Simulation summary

We ran r2SCAN on HSE06 geometries on the vacancy-magnesium pair (v_N–Mg_B) in h-BN (at the measured lattice, charge -1, spin 1/2, about Cs symmetry, nucleus: N with 3 B at 1.44 to 1.45 Å, 3.48 Å from the atom with the most spin, mean of 2 alike) (remark: in a test radical the isotropic part was over 25% off the all-electron value) and found that its isotropic part of the nitrogen-14 hyperfine tensor is 3.15 MHz and its axial part b of the ¹⁴N hyperfine interaction (A∥ = a_iso + 2b) is 0.68 MHz.

We ran r²SCAN on Sb on Si's site next to Te on Si's site in diamond cubic Si in Fd-3m (net spin 0 μB at charge +1 and 1 μB at charge 0) (remark: it has rearranged away from the named sites; depends on the cell's size) and found that its ΔQ in the one-dimensional configuration coordinate diagram (+1/0) is 0.76 amu^½ Å and its largest single-atom relaxation between charge states +1 and 0 is 0.05 angstrom.

When Al(C2H5)3_ads → Al(C2H5)2_ads + C2H5_ads on CuAl2(001) (θ phase, Al termination, 6.2 preadsorbed I/nm²) (1.46 nm² cell) is calculated with harmonic transition-state theory on r2SCAN+rVV10//rev-vdW-DF2 (remark: the same calculation in rev-vdW-DF2 missed its lab check on clean surfaces' barriers; may be too fast, as any rise to the separated fragments isn't counted), the base-10 logarithm of the forward reaction rate constant in s⁻¹ at 200 °C is -1.1, the base-10 logarithm of the forward reaction rate constant in s⁻¹ at 300 °C is 1.0, the base-10 logarithm of the forward reaction rate constant in s⁻¹ at 400 °C is 2.4 and the log₁₀ of the reaction probability per gas-surface collision at 300 °C, without blocking by the layer is -11.1.

We ran HSE on an O atom (bonded to 2 Si at 1.62 to 1.64 Å with an angle of 157°; 1.6 Å from the defect's centre; 0.1 Å into the Si from the Si/SiO2 interface at the channel's upper face) at a Si dangling bond (backed by two Si and one O) (charge 0; spin moment 1 μB; 0.6 Å into the Si from the Si/SiO2 interface at the channel's upper face) in a stack of Al2O3/SiO2/Si(001) (remark: one small model of the interface) and found that its oxygen partial atomic charge (IAO scheme, ground state) is -0.90 e.

When an extra La atom in amorphous TaB2 (relaxed from the largest voids, mean over sites) is calculated with PBEsol on r2SCAN geometries (remark: not checked against measurements; a learned potential made the glass), the formation energy in the La-rich limit (bulk La reference) is 2.41 eV.

We ran PBEsol ΔSCF on r2SCAN geometries on a Ti atom (bonded to 1 O at 2.04 Å, 1 C at 2.07 Å and 4 N at 2.08 to 2.26 Å; bonded to the added C; in the electrode's outer plane) at C on N's site (in the electrode's outer plane) in a stack of metal-insulator-metal stack of monoclinic (010) HfO2 with (001) TiN electrodes (remark: atoms' shifts narrowly missed their lab check; one small model of the interface; the stack has a lower, rebuilt form) and found that its Ti 2p core-level shift (CLS) referenced to the same atom in the defect-free cell is -0.11 eV, its Ti 2p initial-state shift referenced to the same atom without the defect is -0.22 eV and its core-hole screening contribution to the Ti 2p shift with respect to the same atom in the absence of the defect is 0.11 eV.

When the reaction Al(CH3)(Cp)* → Al(CH3)* + (Cp)* on Al-terminated NiAl(100) is calculated with optB88-vdW//rev-vdW-DF2 (remark: the same calculation in rev-vdW-DF2 missed its lab check; an adsorbate's ring lies on the surface, and has nearly left its metal; no saddle, as the path falls straight to the products), the E_max(proposed path) − E(adsorbed reactant) is 0.15 eV.

When the etch step (*Ge)2GeCl2 → the surface without it + GeCl2(g) (GeCl2 leaving; once the site has reacted with 1 HCl) on Ge(100)-(2×1), with one H on each dimer atom (1.28 nm² cell) is calculated with HSE06-D3(BJ)//r2SCAN+rVV10 (remark: r2SCAN+rVV10 missed its lab check on desorption), the reaction energy to separated products is 2.89 eV and the desorption energy E_des of the volatile product is 0.83 eV.

When the etch step (*Si)GeCl3 + Cl(g) → *Si• + GeCl4(g) (Cl• breaking the last Ge-Si back bond, from the Ge side; once the site has reacted with 2 Cl2) on Si0.5Ge0.5(100)-(2×1), with one Cl on each dimer atom (at a site where one Ge atom starts bonded to Cl at 2.17, Cl at 2.18, Cl at 2.19, Si at 2.53 Å, 1.22 nm² cell) is calculated with rev-vdW-DF2//r2SCAN+rVV10 (remark: not checked against measurements; includes the strain of a crowded layer; one random arrangement of the alloy; without the halogen atom's spin-orbit coupling), the binding energy of the reactant on the surface before reaction (negative if bound) is -0.45 eV, the ΔEr from isolated reactants to desorbed products is -3.55 eV and the reaction energy before product desorption, relative to the separated reactants is -3.88 eV.

We ran LAK on r2SCAN geometries on F-43m 3C-SiC with S impurities filling 3.12% of the Si sites (N_S = 1.5×10²¹ cm⁻³) (periodic array of neutral dopants, at the undoped r2SCAN lattice, site symmetry 3m, no spin-orbit coupling) (remark: not checked against measurements; the conduction band edge is ill-defined) and found that its shift with doping of the lowest-lying state of the split conduction band minimum (CBM) is -1.065 eV, its spectral weight of the lowest CBM-derived level is 11 %, its doping-induced energy shift of the second level from the bottom of the split CB edge manifold is 0.040 eV, its spectral weight of the second-lowest sublevel of the split CBM is 66 %, its dopant-induced energy shift of the third-lowest level arising from conduction-band-edge splitting is 0.371 eV and its SW of the third-lowest conduction-band-edge sublevel is 10 %.

We ran PBE0-D3(BJ)/SMD//B3LYP-D4 with no outer waters on the aqueous conversion of [Sc(C2H5O7P2)(H2O)4] (pentagonal bipyramidal, singlet, ligand bound by 3 phosphoryl O, protonated at alcohol O and phosphoryl O) to [Sc(C2H6O7P2)(OH)(H2O)3] (octahedral, singlet, ligand bound by 2 phosphoryl O, protonated at alcohol O and phosphoryl O ×2) (balanced by liquid water; ligand, in any protonation state: 1-hydroxyethane-1,1-diphosphonate) (remark: not checked against measurements) and found that its standard Gibbs energy difference (products − reactants) at 25 °C is 3.9 kJ mol⁻¹.

We ran r2SCAN+rVV10//rev-vdW-DF2 on the reaction SiH3Cl* → SiH3* + Cl* on Si-terminated tetragonal WSi2(112) precovered with 12.9 O per nm² (1.24 nm² cell) (remark: the same calculation in rev-vdW-DF2 missed its lab check on clean surfaces' barriers; the surface itself rearranges; it may split as it lands; may include a further rebuilding of the surface) and found that its energy barrier for the surface reaction from the adsorbed initial state is 1.61 eV.

We ran HISS on a Si dangling bond (backed by two Si and one O) with As in place of the Si near the interface of HfO2/SiO2 on Si(001) (0.5 Å into the Si from interface 4, the lower (001) face of Si against SiO2) (remark: one site in one model; not checked against measurements) and found that its passivation reaction energy (negative if exothermic) exchanging atoms with grey As and Si (Fermi level at mid-gap of Si) is -0.11 eV.

When an O atom (bonded to 3 Ga; 2.99 Å from the defect) at an O vacancy holding one H (charge +1; as H on metal; the missing O was bonded to 2 Ga and 1 Zn; nearest metals Ga at 1.7 Å, Zn at 3.0 Å, Ga at 3.0 Å, Ga at 3.2 Å and Ga at 3.5 Å) in amorphous Ga-Zn-O with Ga:Zn = 2:1 is calculated with HSE06 on r2SCAN geometries (remark: such values missed their lab check; a learned potential made the glass; includes a lasting rearrangement of the glass), the ¹⁷O quadrupole coupling C_Q (eQV_zz/h) is 4.28 MHz.

We ran harmonic transition-state theory on rev-vdW-DF2 on the reaction Ir(EtCp)(cod)* → Ir(cyclo[CCH2CH2CHCHCH2CH2CH])(EtCp)* + H* on Ir(100) (cod: 1,5-cyclooctadiene) (remark: this method missed its lab check on barriers; an adsorbate's ring lies on the surface, and has nearly left its metal) and found that its log10(k_rev/s⁻¹) at 300 °C, per site at unit coverages is -22.3.

We ran r²SCAN on O interstitial near the amorphous HfO2/amorphous InGaZnO4 interface (0.0 Å into the amorphous HfO2 from interface 1, bonded to 2 O at charge +2, bonded to 1 Ga + 1 Hf + 1 Zn at charge -2) (remark: one site in one model; includes a wider rearrangement of the stack; the defect moves or rebonds away from this site; its depth differs with its charge; the same calculation in HSE06 missed its lab check) and found that its defect effective U parameter centered on charge state +1 is 0.40 eV.